Relaxed structures from a DFT study of anatase TiO2 with 1 In for Ti and 1 Ta for Ti in 16 formula units; lowest arrangement found, stress-free

They can include metastable forms, forms that only their symmetry keeps from distorting, and reference structures, such as a clean host or a free molecule. Many lattices were held, and may come from another functional. Learned potentials proposed many of the starting structures, and made any amorphous part.

A crystal, started in the anatase structure (1 In, 32 O, 1 Ta and 14 Ti atoms), loosely relaxed in PBEsol with the lattice free:
48
Lattice="7.575 0 0.0062 0 7.5856 -0.0002 0.0076 -0.0002 9.7254" pbc="T T T"
O 7.571 1.876 0.446
O 7.571 5.688 0.437
O 3.785 1.785 0.504
O 3.785 5.797 0.529
O 7.575 3.78 1.984
O 7.572 7.577 1.997
O 3.785 3.797 2.14
O 3.784 7.569 2.117
Ti 7.57 1.89 2.4
Ti 7.571 5.68 2.421
Ta 3.784 1.889 2.505
Ti 3.785 5.71 2.499
O 1.858 1.878 2.883
O 5.709 1.879 2.886
O 1.878 5.688 2.865
O 5.69 5.687 2.869
O 7.57 5.691 4.429
O 3.784 1.873 4.502
O 7.568 1.863 4.455
O 3.784 5.686 4.463
Ti 1.867 5.678 4.845
Ti 1.832 1.866 4.931
Ti 5.719 1.868 4.939
Ti 5.683 5.674 4.852
O 1.872 3.781 5.232
O 5.706 3.781 5.238
O 1.886 7.567 5.272
O 5.679 7.566 5.28
O 1.869 1.862 6.842
O 1.88 5.695 6.83
O 5.706 5.692 6.838
O 5.716 1.864 6.85
Ti 1.948 3.796 7.209
Ti 5.774 3.797 7.226
Ti 1.888 7.55 7.282
Ti 5.705 7.549 7.287
O 3.792 3.784 7.502
O 0.015 3.786 7.587
O 3.792 7.559 7.719
O 7.58 7.562 7.712
O 1.794 3.781 9.167
O 5.795 3.781 9.171
O 1.886 7.575 9.266
O 5.698 7.576 9.27
Ti 0.012 3.788 9.69
In 3.796 3.808 9.665
Ti 3.792 7.552 9.674
Ti 7.58 7.566 9.723

A crystal, started in the anatase structure (1 In, 32 O, 1 Ta and 14 Ti atoms), loosely relaxed in PBEsol with the lattice free:
48
Lattice="7.5801 -0.0002 -0.0117 -0.0002 7.5813 0.0024 -0.0143 0.0029 9.7229" pbc="T T T"
O 0.005 1.902 0.225
O 0.017 5.693 0.314
O 3.787 1.9 0.424
O 3.774 5.691 0.408
O 7.56 3.888 1.86
O 7.559 7.495 1.862
O 3.774 0.001 1.969
O 3.774 3.799 1.97
Ti 0.021 5.693 2.318
Ti 3.742 5.69 2.345
Ti 3.78 1.9 2.448
In 7.571 1.902 2.418
O 1.891 5.691 2.844
O 5.664 5.69 2.834
O 1.99 1.9 2.969
O 5.569 1.901 2.972
O 0.001 5.691 4.401
O 3.767 5.69 4.406
O 3.791 1.899 4.547
O 7.563 1.9 4.609
Ta 5.678 5.69 4.845
Ti 1.978 1.899 4.913
Ti 5.743 1.899 4.914
Ti 1.887 5.689 4.867
O 1.898 3.815 5.298
O 5.661 3.801 5.315
O 1.897 7.565 5.299
O 5.661 7.579 5.316
O 1.894 1.899 6.901
O 5.655 1.899 6.921
O 1.886 5.689 6.851
O 5.649 5.689 6.876
Ti 1.87 3.792 7.274
Ti 1.869 7.578 7.275
Ti 5.64 0.022 7.351
Ti 5.642 3.771 7.352
O 3.764 3.801 7.705
O 7.562 3.82 7.658
O 3.764 7.578 7.705
O 7.562 7.563 7.659
O 1.894 3.809 9.265
O 5.649 3.811 9.271
O 1.894 7.579 9.266
O 5.648 7.577 9.271
Ti 0.001 0.039 9.647
Ti 0.001 3.816 9.65
Ti 3.752 0.027 9.711
Ti 3.753 3.783 9.712

A crystal, started in the anatase structure (InTaTi14O32), loosely relaxed in PBEsol with the lattice free:
{"group": "Pm", "cell": {"a": 7.579, "b": 7.576, "c": 9.728, "beta": 90.06}, "sites": [["In", "1b", 0.0018, 0.5, 0.7514], ["O", "1a", 0.0021, 0, 0.5449], ["O", "1a", 0.0024, 0, 0.968], ["O", "1a", 0.2513, 0, 0.7049], ["O", "1a", 0.2529, 0, 0.2938], ["O", "1a", 0.5021, 0, 0.5439], ["O", "1a", 0.5025, 0, 0.9592], ["O", "1a", 0.7527, 0, 0.2941], ["O", "1a", 0.7531, 0, 0.7049], ["O", "1b", 0.0021, 0.5, 0.5262], ["O", "1b", 0.0024, 0.5, 0.9767], ["O", "1b", 0.2539, 0.5, 0.2899], ["O", "1b", 0.2658, 0.5, 0.6954], ["O", "1b", 0.5013, 0.5, 0.5347], ["O", "1b", 0.5022, 0.5, 0.958], ["O", "1b", 0.7383, 0.5, 0.6954], ["O", "1b", 0.7503, 0.5, 0.29], ["O", "2c", 0.0022, 0.2364, 0.8075], ["O", "2c", 0.0027, 0.2481, 0.213], ["O", "2c", 0.254, 0.248, 0.4543], ["O", "2c", 0.2544, 0.2479, 0.0485], ["O", "2c", 0.5023, 0.2509, 0.7982], ["O", "2c", 0.5027, 0.2499, 0.2091], ["O", "2c", 0.7498, 0.2482, 0.4546], ["O", "2c", 0.7507, 0.248, 0.0486], ["Ta", "1a", 0.5023, 0, 0.7514], ["Ti", "1a", 0.0022, 0, 0.7565], ["Ti", "1a", 0.2472, 0, 0.4941], ["Ti", "1a", 0.7567, 0, 0.4941], ["Ti", "1b", 0.2453, 0.5, 0.4945], ["Ti", "1b", 0.5016, 0.5, 0.7468], ["Ti", "1b", 0.7438, 0.5, 0.4953], ["Ti", "2c", 0.0025, 0.2495, 0.0081], ["Ti", "2c", 0.2524, 0.2509, 0.2515], ["Ti", "2c", 0.5025, 0.2546, 0.009], ["Ti", "2c", 0.7545, 0.2511, 0.2516]]}

A crystal, started in the anatase structure (InTaTi14O32), loosely relaxed in PBEsol with the lattice free:
{"group": "C2", "cell": {"a": 10.727, "b": 10.724, "c": 9.72, "beta": 90.19}, "sites": [["In", "2b", 0, 0.0016, 0.5], ["O", "4c", 0.0006, 0.0013, 0.7249], ["O", "4c", 0.0007, 0.7487, 0.7936], ["O", "4c", 0.0008, 0.5006, 0.7054], ["O", "4c", 0.001, 0.2534, 0.7968], ["O", "4c", 0.1241, 0.3761, 0.5451], ["O", "4c", 0.1246, 0.3778, 0.9574], ["O", "4c", 0.1249, 0.6246, 0.4556], ["O", "4c", 0.1254, 0.6259, 0.0443], ["O", "4c", 0.1259, 0.1273, 0.0383], ["O", "4c", 0.1272, 0.8767, 0.9593], ["O", "4c", 0.1318, 0.1327, 0.4436], ["O", "4c", 0.1326, 0.8695, 0.5538], ["O", "4c", 0.2466, 0.5012, 0.2056], ["O", "4c", 0.2485, 0.2505, 0.2816], ["O", "4c", 0.2485, 0.5005, 0.7976], ["O", "4c", 0.2498, 0.2507, 0.7039], ["Ta", "2a", 0, 0.7522, 0], ["Ti", "2a", 0, 0.2551, 0], ["Ti", "2b", 0, 0.498, 0.5], ["Ti", "4c", 0.1194, 0.1215, 0.2418], ["Ti", "4c", 0.1254, 0.375, 0.7507], ["Ti", "4c", 0.126, 0.6233, 0.2574], ["Ti", "4c", 0.1345, 0.8721, 0.7494], ["Ti", "4c", 0.2475, 0.2502, 0.4982], ["Ti", "4c", 0.2491, 0.5034, 0.9984]]}

A crystal, started in the anatase structure (InTaTi14O32), relaxed in PBEsol with the lattice free:
{"group": "Pm", "cell": {"a": 7.57, "b": 7.59, "c": 9.722, "beta": 90.08}, "sites": [["In", "1a", 0.4991, 0, 0.7481], ["O", "1a", 0.2356, 0, 0.6925], ["O", "1a", 0.2476, 0, 0.2869], ["O", "1a", 0.4993, 0, 0.5234], ["O", "1a", 0.4995, 0, 0.977], ["O", "1a", 0.751, 0, 0.2866], ["O", "1a", 0.7629, 0, 0.6924], ["O", "1a", 0.9983, 0, 0.5301], ["O", "1a", 0.9992, 0, 0.9528], ["O", "1b", 0.2468, 0.5, 0.2915], ["O", "1b", 0.2476, 0.5, 0.7028], ["O", "1b", 0.4992, 0.5, 0.5425], ["O", "1b", 0.4995, 0.5, 0.9645], ["O", "1b", 0.7513, 0.5, 0.7028], ["O", "1b", 0.7533, 0.5, 0.2911], ["O", "1b", 0.9992, 0.5, 0.542], ["O", "1b", 0.9995, 0.5, 0.9538], ["O", "2c", 0, 0.2503, 0.2058], ["O", "2c", 0.2466, 0.2519, 0.4519], ["O", "2c", 0.2471, 0.2522, 0.0454], ["O", "2c", 0.4995, 0.2589, 0.8072], ["O", "2c", 0.4998, 0.2532, 0.2109], ["O", "2c", 0.7514, 0.2521, 0.4515], ["O", "2c", 0.7523, 0.2524, 0.0453], ["O", "2c", 0.9996, 0.2516, 0.7939], ["Ta", "1b", 0.4995, 0.5, 0.7523], ["Ti", "1a", 0.2397, 0, 0.4926], ["Ti", "1a", 0.743, 0, 0.4914], ["Ti", "1a", 0.9987, 0, 0.7458], ["Ti", "1b", 0.2449, 0.5, 0.4913], ["Ti", "1b", 0.7532, 0.5, 0.4911], ["Ti", "1b", 0.9995, 0.5, 0.751], ["Ti", "2c", 0.2472, 0.2488, 0.2493], ["Ti", "2c", 0.4995, 0.2467, 0.0128], ["Ti", "2c", 0.7542, 0.2491, 0.249], ["Ti", "2c", 0.9996, 0.2491, 0.9978]]}

A crystal, started in the anatase structure (InTaTi14O32), relaxed in r2SCAN+rVV10 with the lattice free:
{"group": "Pm", "cell": {"a": 7.58, "b": 7.6, "c": 9.684, "beta": 90.06}, "sites": [["In", "1a", 0.499, 0, 0.7485], ["O", "1a", 0.2361, 0, 0.6938], ["O", "1a", 0.2474, 0, 0.2865], ["O", "1a", 0.4992, 0, 0.5231], ["O", "1a", 0.4995, 0, 0.9773], ["O", "1a", 0.7512, 0, 0.2863], ["O", "1a", 0.7621, 0, 0.6937], ["O", "1a", 0.9986, 0, 0.5302], ["O", "1a", 0.9992, 0, 0.9534], ["O", "1b", 0.2465, 0.5, 0.291], ["O", "1b", 0.2476, 0.5, 0.7036], ["O", "1b", 0.4992, 0.5, 0.542], ["O", "1b", 0.4995, 0.5, 0.9651], ["O", "1b", 0.751, 0.5, 0.7036], ["O", "1b", 0.7532, 0.5, 0.2908], ["O", "1b", 0.9991, 0.5, 0.5413], ["O", "1b", 0.9995, 0.5, 0.9542], ["O", "2c", 0.2467, 0.2518, 0.4526], ["O", "2c", 0.2471, 0.2521, 0.0446], ["O", "2c", 0.4993, 0.2589, 0.806], ["O", "2c", 0.4997, 0.2532, 0.2113], ["O", "2c", 0.7513, 0.252, 0.4524], ["O", "2c", 0.752, 0.2522, 0.0446], ["O", "2c", 0.9994, 0.2516, 0.793], ["O", "2c", 0.9998, 0.2503, 0.2063], ["Ta", "1b", 0.4994, 0.5, 0.7524], ["Ti", "1a", 0.2427, 0, 0.4931], ["Ti", "1a", 0.745, 0, 0.4924], ["Ti", "1a", 0.9987, 0, 0.745], ["Ti", "1b", 0.2449, 0.5, 0.4914], ["Ti", "1b", 0.7531, 0.5, 0.4913], ["Ti", "1b", 0.9993, 0.5, 0.7508], ["Ti", "2c", 0.2468, 0.2487, 0.2492], ["Ti", "2c", 0.4995, 0.2466, 0.0123], ["Ti", "2c", 0.7538, 0.2489, 0.249], ["Ti", "2c", 0.9996, 0.2488, 0.9975]]}

A crystal, started in the anatase structure (InTaTi14O32), relaxed in LDA with the lattice free:
{"group": "Pmm2", "cell": {"a": 7.512, "b": 7.53, "c": 9.639}, "sites": [["In", "1c", 0.5, 0, 0.2518], ["O", "1a", 0, 0, 0.0468], ["O", "1a", 0, 0, 0.469], ["O", "1b", 0, 0.5, 0.0461], ["O", "1b", 0, 0.5, 0.4584], ["O", "1c", 0.5, 0, 0.0224], ["O", "1c", 0.5, 0, 0.4769], ["O", "1d", 0.5, 0.5, 0.035], ["O", "1d", 0.5, 0.5, 0.4583], ["O", "2e", 0.237, 0, 0.3071], ["O", "2e", 0.2481, 0, 0.7135], ["O", "2f", 0.2467, 0.5, 0.7093], ["O", "2f", 0.2479, 0.5, 0.2976], ["O", "2g", 0, 0.2502, 0.7942], ["O", "2g", 0, 0.2515, 0.2066], ["O", "2h", 0.5, 0.2531, 0.7883], ["O", "2h", 0.5, 0.2585, 0.1925], ["O", "4i", 0.2474, 0.2519, 0.548], ["O", "4i", 0.2475, 0.2526, 0.955], ["Ta", "1d", 0.5, 0.5, 0.2479], ["Ti", "1a", 0, 0, 0.2546], ["Ti", "1b", 0, 0.5, 0.2493], ["Ti", "2e", 0.2486, 0, 0.508], ["Ti", "2f", 0.2459, 0.5, 0.5088], ["Ti", "2g", 0, 0.249, 0.0022], ["Ti", "2h", 0.5, 0.2469, 0.987], ["Ti", "4i", 0.2466, 0.2491, 0.7509]]}
